Calculated properties

SrCaPt2Mg (space group Imm2), on the lattice of SrCaPt2Ga by DFT (r2SCAN) → average nearest-neighbor distance 2.808 Å, Mg-site bond length averaged over the 4 nearest neighbours 2.606 Å
La₇Al (space group Fm3̄m, no. 225), lattice fixed to that of La₇In by DFT (r2SCAN) → average nearest-neighbor distance 3.641 Å, Al-site bond length averaged over the 12 nearest neighbours 3.641 Å
SrAgSi₃ (space group I4mm, no. 107), lattice fixed to that of SrAgGe₃ by DFT (r2SCAN) → average nearest-neighbor distance 2.778 Å, average distance from the Si site to its first coordination shell 2.621 Å
TlPF₆ (space group R3̄m, no. 166), +1.6% biaxial strain in (0001), no Poisson relaxation by DFT (r2SCAN) → average nearest-neighbor distance 1.798 Å
NbTaS3Te (space group P3m1), on the lattice of NbVS3Te by rVV10 → average nearest-neighbor distance 2.544 Å, Ta-site bond length averaged over the 3 nearest neighbours 2.460 Å
Y₂B (space group R3̄m, no. 166), lattice fixed to that of Y₂C by DFT (r2SCAN) → average nearest-neighbor distance 2.571 Å, B-site bond length averaged over the 6 nearest neighbours 2.571 Å
GaAs (space group P6₃/mmc, no. 194), lattice fixed to that of AlAs by DFT (PBEsol) → average nearest-neighbor distance 2.621 Å, Ga-site bond length averaged over the 6 nearest neighbours 2.621 Å
VP₂ (space group C2/m, no. 12), lattice fixed to that of WP₂ by DFT (r2SCAN) → average nearest-neighbor distance 2.415 Å, V-site bond length averaged over the 11 nearest neighbours 2.669 Å
Ca₂VN₃ (space group C2/c, no. 15), lattice fixed to that of Ca₂NbN₃ by hybrid DFT (HSE06) → average nearest-neighbor distance 1.993 Å, V-site bond length averaged over the 5 nearest neighbours 2.013 Å
ordered Sc₀.₅In₀.₅N (space group P4/nmm, no. 129), +1.5% biaxial strain in (001), no Poisson relaxation by DFT (r2SCAN) → average nearest-neighbor distance 2.258 Å, shortest N–neighbor distance in the first coordination shell 2.204 Å, longest N–neighbour distance in the first coordination sphere 2.342 Å
PtCd₅ (space group P6̄2m, no. 189), lattice fixed to that of PtAg₅ by DFT (r2SCAN) → average nearest-neighbor distance 2.845 Å, Cd-site bond length averaged over the 12 nearest neighbours 2.881 Å
Mg₂TiCu (space group I4/mmm, no. 139), lattice fixed to that of Mg₂ZrCu by DFT (r2SCAN) → average nearest-neighbor distance 2.803 Å, Ti-site bond length averaged over the 4 nearest neighbours 2.659 Å
cassiterite (SnO₂), +2% biaxial strain in (100), no Poisson relaxation by DFT (r2SCAN) → average nearest-neighbor distance 2.089 Å, shortest O–neighbor distance in the first coordination shell 2.089 Å, longest O–neighbour distance in the first coordination sphere 2.099 Å
Ti3Ni3GeSi2 (space group P-62m), on the lattice of Ti3Pd3GeSi2 by DFT (r2SCAN) → average nearest-neighbor distance 2.512 Å, Ni-site bond length averaged over the 12 nearest neighbours 2.792 Å
SrCu₂ (space group P6/mmm, no. 191), lattice fixed to that of SrZn₂ by DFT (PBEsol) → average nearest-neighbor distance 2.826 Å, Cu-site bond length averaged over the 3 nearest neighbours 2.580 Å
TiGe3C4 (space group P3m1), on the lattice of TiSi3C4 by DFT (r2SCAN) → average nearest-neighbor distance 1.916 Å, Ge-site bond length averaged over the 4 nearest neighbours 1.915 Å